Simulation summary

| Formula | Space group | Method | Result |
|---|---|---|---|
| Sc₄Au₂ZnGa | R-3m | r2SCAN | wavelength (dip in reflectance) 720 nm; reflectance (dip in reflectance) 36 % |
| Rb₂PmUTe₄ | P2/m | r2SCAN+rVV10 | volume 38.7 Å³ per atom |
| Cs₂CrVS₄ | Fddd | r2SCAN+rVV10 | energy of formation -1.25 eV per atom |
| K₃NaU₂Te₆ | C2/m | r2SCAN+rVV10 | volume 36.0 Å³ per atom |
| BaPdSbO₆ | P312 | r2SCAN | volume 15.5 Å³ per atom |
| Bi | I4/mmm | r2SCAN+rVV10 | electrons per atom (filled shells, Bi 6s) 1.9; band centre from the Fermi level (filled shells, Bi 6s) -10.64 eV; electrons per atom (filled shells, Bi 6p) 3.1; band centre from the Fermi level (filled shells, Bi 6p) -2.41 eV |
| Ac₂NpPuN₆ | P2₁/c | r2SCAN | electrons per atom (filled shells, Ac 6d) 1.2; band centre from the valence band top (filled shells, Ac 6d) -2.83 eV; electrons per atom (filled shells, Ac 5f) 0.4; band centre from the valence band top (filled shells, Ac 5f) -2.54 eV; electrons per atom (filled shells, Np 6d) 1.9; band centre from the valence band top (filled shells, Np 6d) -3.35 eV |
| Zr6MoAu | I4/mmm | r2SCAN | states at Fermi level with spin-orbit coupling 0.95 per eV per atom |
| Ni₈Pd | I4/mmm | r2SCAN | bulk modulus 214 GPa |
| Y₂Cu₂Zn | Immm | r2SCAN | volume 19.5 Å³ per atom |
| Rb₂BiPaO₆ | Fm-3m | r2SCAN shifted to the HSE06 gap | refractive index at long wavelengths 2.12; electronic permittivity 4.52; refractive index at 589 nm 2.23; Abbe number 12; onset of direct absorption at 1 per μm 3.21 eV; calculated onset above band gap 0.37 eV |
| Ti2NiPd | Pmm2 | r2SCAN | electrons per atom (filled shells, Ti 3d) 2.9; band centre from the Fermi level (filled shells, Ti 3d) -1.91 eV; electrons per atom (filled shells, Ni 3d) 8.8; band centre from the Fermi level (filled shells, Ni 3d) -2.15 eV; electrons per atom (filled shells, Pd 4d) 9.1; band centre from the Fermi level (filled shells, Pd 4d) -4.28 eV |
| Li₃Sc₂PuSe₆ | C2/m | r2SCAN | energy of formation -1.80 eV per atom |
| PbU₂S₅ | P2₁/c | r2SCAN | electrons per atom (filled shells, Pb 6s) 1.9; band centre from the valence band top (filled shells, Pb 6s) -7.64 eV; electrons per atom (filled shells, Pb 6p) 1.4; electrons per atom (filled shells, U 6d) 2.3; electrons per atom (filled shells, U 5f) 2.8; band centre from the valence band top (filled shells, U 5f) -1.02 eV |
| NbCo₄Zn | F-43m | r2SCAN | interband ε2 (0.5 eV) 94; interband ε2 (0.75 eV) 62; interband ε2 (1 eV) 47; interband ε2 (1.25 eV) 44; interband ε2 (1.5 eV) 34; interband ε2 (2 eV) 22 |
| C₁₂H₁₃N₃ | P-1 | r2SCAN+rVV10 | electrons per atom (filled shells, C 2p) 2.7; band centre from the valence band top (filled shells, C 2p) -5.47 eV; electrons per atom (filled shells, H 1s) 0.6; band centre from the valence band top (filled shells, H 1s) -5.64 eV; electrons per atom (filled shells, N 2p) 3.4; band centre from the valence band top (filled shells, N 2p) -4.28 eV |
| Cs₂CeBi₂S₆ | C2/m | r2SCAN with spin–orbit coupling | valence spin splitting 0.00 meV; valence spin splitting coefficient α 0.00 eV Å; conduction spin splitting 0.00 meV; conduction spin splitting coefficient α 0.00 eV Å |
| C₈H₃₀N₄O₂₄Sc₂ | P-1 | r2SCAN+rVV10 | electron mass (at 3° from b) 6.3 m_e; electron mass (at 7° from the normal to the bc plane) 10 m_e |
| V₆CrAl | Amm2 | r2SCAN | net moment 0.00 μB per atom |
| SrCu2Si2 | I4/mmm | r2SCAN | reflectance (450 nm) 37 %; reflectance (550 nm) 37 %; reflectance (633 nm) 41 %; reflectance (650 nm) 42 % |
| MnCo₃C | Pm-3m | r2SCAN | shear modulus 91.2 GPa; Young's modulus 239 GPa; Poisson ratio 0.31; density 7.68 g/cm³; hydrostatic bulk modulus 212 GPa; universal anisotropy index 0.04 |
| Hg₂PdPuO₆ | C2/m | r2SCAN | electron mass (at 8° from c) 6.4 m_e; electron mass (along b) 6.7 m_e; electron mass (at 8° from the normal to the bc plane) 14 m_e |
| Sc3HfCo8 | R3m | r2SCAN with spin–orbit coupling | magnetic anisotropy constant 0.49 MJ/m³; magnetic anisotropy energy 0.063 meV per magnetic atom; magnetic anisotropy field 2.1 T; magnetic hardness parameter 1.33; bound on the energy product 69 kJ/m³; spin magnetisation 0.59 T |
| Sc4Ir2PdZn | R-3m | r2SCAN | elastic constant (C11) 212 GPa; elastic constant (C12) 106 GPa; elastic constant (C13) 96.3 GPa; elastic constant (C33) 222 GPa; elastic constant (C44) 44.6 GPa; elastic constant (C14) -12.8 GPa |
| Ni₃PdN | Pm-3m | r2SCAN | energy of formation -0.01 eV per atom |
| ordered Hg₀.₂₅Zn₀.₇₅O | Pmn2₁ | r2SCAN | mean electron mass 0.07 electron masses |
| AgInO(SO4) | C2/c | r2SCAN | mean Bader charge (Ag) 0.74 e; mean Bader charge (In) 2.04 e; mean Bader charge (S) 4.06 e; mean Bader charge (O) -1.37 e |
| TaWO₅ | C2/c | r2SCAN+U | electron mass (normal to the bc plane) 0.32 m_e; electron mass (along b) 0.88 m_e; electron mass (along c) 2.0 m_e |
| Rb3Cu3As2 | R-3m | r2SCAN | r2SCAN gap without the coupling 1.62 eV |
| RhAuGa₄ | Imma | r2SCAN | unscreened plasma energy of free electrons 6.36 eV; least unscreened plasma energy over polarisations 5.98 eV; lowest plasmon 14.73 eV; plasmonic quality −ε1/ε2 at 633 nm 1.1; sunlight absorbed by an opaque piece 28 %; daylight through a 10 nm film 39 % |
| Pd8Zn2As | Immm | r2SCAN | nearest neighbours (Pd–As) 2.40 Å; nearest neighbours (Pd–Zn) 2.65 Å; nearest neighbours (Pd–Pd) 2.70 Å |
| Cd₇P₁₀ | Fdd2 | HSE06 | calculated band gap 1.76 eV |